First-principles data

PBEsol at r²SCAN's lattice predicts that an interstitial F atom (F_{i}) in zinc blende SiGe (space group F-43m) (an ordered alloy, charge -1, C3v symmetry, local vibrational mode: the 3rd highest of 3, 2-fold degenerate, in a phonon gap) (remark: its lab check passed, but had no case like this; the cell may be too small; may depend on the cell's size and k-points) has a wave number within the harmonic approximation of 246 cm⁻¹. RPBE predicts that bcc-Mo(110)/Cl/bcc-Mo(110) with an interfacial Cl areal density of 3.6 nm⁻² (bottom layer named first, in-plane close-packed directions parallel) (remark: the same calculation in r2SCAN missed its lab check; an idealized interface) has a work of separation at the weakest cut of 2.52 J m-2. ωB97M-V//ωB97X-D3(BJ) predicts that dissociative attachment (e + LaO → La⁻ + O, gas phase) (remark: not checked against measurements; an atom's spin-orbit lowering may be too small) has an Eth (thermochemical, 0 K) of 7.50 eV. PBE0-D3(BJ)//ωB97X-D3(BJ) gives the gas-phase dissociative ionization e⁻ + EtCHO → CH2CHO⁺ (rearranged) + CH3 + 2 e⁻ (parent molecule: propanal) an Eth (thermochemical, 0 K) of 12.62 eV. rev-vdW-DF2//r²SCAN+rVV10 predicts that CHF3 on an a-InGaZnO4 surface with an OH density of 6.9 nm⁻² (molecularly adsorbed at 0.86 per nm²) (remark: not checked against measurements; one small patch, and a learned potential made the glass; the surface is metastable, as it has a lower form) has an electronic adsorption energy ΔE_ads, exothermic negative of -0.41 eV. r²SCAN-D4//ωB97X-D3(BJ) gives the gas-phase dissociative electron attachment e⁻ + BH2(NEtMe) → BH2 + NEtMe⁻ (remark: not checked against measurements) an Eth (thermochemical, 0 K) of 4.77 eV. HSE06-D3(BJ)//r²SCAN+rVV10 predicts that (1,3-cyclohexadiene)(p-cymene)ruthenium adsorbed on (3 NH2 + 1 NH3) per 4 top Al atoms on AlN(0001) (1.00 nm² surface unit cell) (remark: not checked against measurements; crowded by its periodic images; the polar slab has an unscreened field) has an E_ads of the molecule (negative = bound) of -0.95 eV. r2SCAN gives the Σ75 (7-51)[11-2] symmetric tilt grain boundary in fcc Ir (remark: not checked against measurements) a separation work of 4.67 J m-2. HISS gives V_Si near the interface of Si0.75Ge0.25 grown pseudomorphically on Si(001) (3.4 Å from interface 1 into the Si, bonded to 4 Si atoms) (remark: one site in one model; one charge is only metastable; the same calculation in HSE06 missed its lab check) an ε(+2/+1) − E_VBM, Si0.75Ge0.25 of -0.09 eV. r2SCAN gives S at the Σ9 (114)[1-10] symmetric tilt grain boundary in fcc Cu (one solute atom per 1.08 nm²) (remark: only its sign was checked against measurements) an effect of solute on work of separation, per solute atom, Rice-Wang (positive = cohesion-enhancing, negative = embrittling), without solute rearrangement to other surface sites of -1.37 eV and a change in work of separation per unit area (solute left in its as-cleaved position) of -0.20 J m-2. LC-ωPBE-D3(BJ)/SMD//B3LYP-D4 with no outer waters gives the aqueous conversion of [TiO(C4H2O4)(H2O)3] (distorted octahedral, singlet, ligand bound by 2 carboxyl O) to [TiO(C4H3O4)(OH)(H2O)3] (octahedral, singlet, ligand bound by 1 carboxyl O, protonated at carboxyl O) (balanced by liquid water; ligand, in any protonation state: maleate) (remark: not checked against measurements) a standard Gibbs energy change at 25 °C of 17.9 kJ/mol. RPBE predicts that P substituting for Cu at the coincidence interface of Al-terminated θ-CuAl2(001) with TiN(001) (one impurity atom per 0.72 nm², near-coincidence match of 1:4 surface cells, in-plane rotation 0°, misfit accommodated by straining TiN 0.3% and 0.3%) (remark: the same calculation in r2SCAN missed its lab check; an idealized interface, with no sites tried inside the TiN) has a free-surface minus interface segregation energy per solute atom (Rice-Wang, negative = embrittling), with the solute on the CuAl2 fracture surface of -0.98 eV. HSE06 predicts that F_i in amorphous Ga2O3 (site of a threefold-coordinated fluoride anion at charge -1, F–Ga distances of 1.97, 2.26 and 2.32 Å, Fermi energy at the conduction band edge, with respect to ½F2) (remark: a learned potential made the glass; not checked against measurements; one site in one model) has a formation energy in charge state -1 of -3.32 eV. CCSD(T)//ωB97X-D3(BJ) gives gaseous TeO (name: tellurium monoxide) (remark: not checked against measurements) a vertical IP of 9.07 eV, an adiabatic ionization potential of 9.15 eV, an electron affinity (vertical) of 1.56 eV and an anion VDE of 1.71 eV. ωB97M-V//PBE0-D3(BJ) gives the gas-phase reaction AuMe3(PMe3) + H2O → AuMe2(OH)(PMe3) + CH4 (remark: not checked against measurements; the barrier from the reactants' complex may be much higher) a single-step enthalpy of the transition state relative to separated reactants at 298 K of 132.3 kJ/mol, a one-step Gibbs activation energy at 298 K and 1 bar with respect to the free reactants of 175 kJ/mol, a one-step Gibbs activation energy at 500 K and 1 bar with respect to the free reactants of 204 kJ/mol and a one-step Gibbs activation energy at 700 K and 1 bar with respect to the free reactants of 233 kJ/mol. r²SCAN on PBEsol geometries gives O randomly substituted for N in tantalum nitride (space group P-6m2) (11.8 defects per 100 lattice sites, i.e. 24% of the N sublattice) a density of states at the Fermi level of 0.32 states/(eV atom). ωB97M-V/SMD//B3LYP-D4 predicts that the aqueous cleavage of the Si-O bond of Si(OH)2F-OSi(OH)3 (a cluster model of SiO2) by HF (3 further explicit waters, etchant at 1 mol/L, associative path) (remark: this method missed its lab check) has an electronic energy of the pre-reaction complex with respect to the separated reactants of -56.5 kJ/mol, an electronic energy of transition state 1 (silicon–fluorine bond formation) referenced to the infinitely separated reactants of -38.0 kJ/mol, an electronic energy change from the separated reactants to the first intermediate (adduct) of -61.1 kJ/mol, an electronic energy of the second saddle point (H transfer) relative to the separated-reactant asymptote of -40.0 kJ/mol, an electronic energy of the second intermediate (adduct) relative to the isolated reactants of -42.4 kJ/mol and an electronic energy of TS3 (Si-O bond cleavage) relative to the separated reactants of -39.7 kJ/mol. PBEsol gives an interstitial He atom (He_{i}) in alpha-quartz silica (space group P3_221) (minimum-energy geometry along the jump path) (remark: not checked against measurements) a lowest principal value of the force dipole tensor at defect charge q = 0 (positive when it dilates the crystal) of 0.9 eV, a median of the three elastic dipole tensor eigenvalues for the defect with charge 0 (positive when the crystal tends to expand) of 2.0 eV and a highest principal component of the elastic dipole tensor, P_max (charge state 0, positive for expansion of the host) of 3.2 eV. ωB97M-V//PBE0-D3(BJ) predicts that the gas-phase reaction [Hf(NHMe)4]2 → 2 Hf(NHMe)4 (remark: not checked against measurements) has a dissociation enthalpy ΔH at 298 K of 175.8 kJ/mol, a ΔG (298 K, 1 bar) of 98 kJ/mol, a ΔG (500 K, 1 bar) of 47 kJ/mol and a ΔG (700 K, 1 bar) of -2 kJ/mol. rev-vdW-DF2 predicts that W(110) with adsorbed CH3C(CH3)NH has a shortest H–W bond length between adsorbate and surface of 2.15 Å, a shortest C–W bond length between adsorbate and surface of 2.24 Å, a shortest N–W bond length between adsorbate and surface of 2.17 Å, a longest intra-adsorbate C-C bond length of 1.53 Å and a C–N bond length in the adsorbate of 1.49 Å. r2SCAN gives a Zn atom (neighbours O at 1.87, 1.95, 1.97 and 2.12 Å; nearest metal Zn at 2.87 Å; 4.55 Å from the defect) at interstitial H (charge 0; as H on metal; nearest metals In at 1.9 Å, Ga at 2.5 Å, In at 3.0 Å, Zn at 3.2 Å and In at 3.3 Å) in amorphous In-Ga-Zn oxide (In:Ga:Zn = 2:1:1) (remark: a learned potential made the glass; the structure isn't a minimum in HSE06; the isotropic part lacks core polarization; this form is never the stable one in HSE06) a ⁶⁷Zn isotropic hf coupling of -6.5 MHz, a principal ⁶⁷Zn hyperfine coupling constant of smallest magnitude of -3.8 MHz, a ⁶⁷Zn hyperfine principal value (intermediate in magnitude) of -7.3 MHz and a ⁶⁷Zn hyperfine tensor eigenvalue of greatest magnitude of -8.3 MHz. r²SCAN+rVV10 predicts that one Cs atom on free-standing graphene with a divacancy whose 4 rim atoms each carry one H (where it lands) has a Bader charge of Cs of 0.89 e and a d_min(Cs–C) of 3.10 Å. B2GP-PLYP-D3(BJ)//ωB97X-D3(BJ) gives the gas-phase dissociative electron attachment e⁻ + LaCl3(OMe2) → LaCl2(OMe2)⁻ + Cl (remark: not checked against measurements) an Eth (thermochemical, 0 K) of 4.92 eV. r2SCAN gives monoclinic (P21/c) HfO2 with Ce on 12.5% of the cation sites, with the dopants filling adjacent cation planes in turn, normal to the polar phase's c axis (stress-free, Hf28Ce4O64 cell) a mean static relative permittivity at constant strain of 19.6, a lowest eigenvalue of the clamped static dielectric tensor of 16.6, an intermediate principal value of the clamped static dielectric tensor of 20.2 and a highest principal static relative permittivity at constant strain of 22.1. ωB97M-V//ωB97X-D3(BJ) gives gaseous WO2Me2 (name: dimethyldioxotungsten) (remark: not checked against measurements) a vertical IP of 10.94 eV, an adiabatic ionization potential of 10.60 eV, an electron affinity (vertical) of 0.82 eV, an EA_adiab of 1.31 eV and an anion VDE of 1.99 eV. ωB97M-V//r²SCAN+rVV10 predicts that HNMe2 adsorbed on diamond(100)-(2×1), with one H on each dimer atom (molecularly adsorbed at 0.99 per nm²) (remark: not checked against measurements) has an electronic adsorption energy ΔE_ads, exothermic negative of -0.35 eV. r2SCAN gives cleavage along the (211) plane of calcium fluoride (space group Fm-3m) (C1 (fluorite) crystal structure) (remark: this method missed its lab check; may depend on the slab's thickness; leaves out plastic flow and lattice trapping) a Griffith fracture toughness K_Ic (min. over crack front orientations) of 0.418 MPa m^0.5 and a Griffith K_Ic for the toughest crack-front direction of 0.426 MPa m^0.5. r²SCAN+rVV10 gives single Y atom on free-standing monolayer 1H-MoS2 with a single Mo vacancy (remark: this method missed its lab check) an E_ads at the most favorable site, referenced to the isolated atom, positive for binding of 10.91 eV, a transition-state energy relative to the isolated atom, for passage through the sheet of -7.43 eV, a lowest-energy-site energy with respect to bulk yttrium of -6.57 eV, an energy relative to bulk Y at the transition state for passing through of -3.10 eV, an energy of the most strongly bound site measured from the adatom state on the pristine sheet of -8.27 eV and an energy of the penetration transition state referenced to the adatom on the pristine sheet of -4.79 eV. r²SCAN+rVV10 gives the reaction SiHCl(g) → SiHCl* (addition to dangling bonds; the Si atom bridges the two sites) at two neighbouring atoms of a step's edge (bare C and bare C) on otherwise H-passivated 4H-SiC(0001) surface with bilayer-high steps (surface cell area 2.62 nm²) a newly formed Si-C bond length in the product (shorter of two) of 1.97 Å and a length of the longer of the two newly formed Si–C bonds in the product of 2.01 Å. B2GP-PLYP-D3(BJ)//ωB97X-D3(BJ) predicts that the gas-phase dissociation InMe2(OAc) → InMe2 + OAc (remark: not checked against measurements) has a bond strength (BDE, 0 K) of 4.56 eV. rev-vdW-DF2 gives Co/1T-SnS2 monolayer (single adatom) (reacted surface configurations included) (remark: the same calculation in r2SCAN+rVV10 missed its lab check; it reacts with the surface, and a lower structure may well be missing) an atomic binding energy to the surface, referenced to the atom in vacuum (positive if bound) of 4.51 eV. r2SCAN gives an O atom (bonded to 2 Ga and 1 Zn; 3.14 Å from the defect) at an O vacancy holding two H (charge 0; as two H on metals; the missing O was bonded to 2 In and 1 Ga; nearest metals In at 1.8 Å, Ga at 1.8 Å, In at 2.3 Å, Ga at 3.1 Å and Ga at 3.2 Å) in amorphous In-Ga-Zn oxide (In:Ga:Zn = 1:3:2) (remark: such values missed their lab check; a learned potential made the glass) a ¹⁷O C_Q of 4.79 MHz and a quadrupolar asymmetry of 0.41.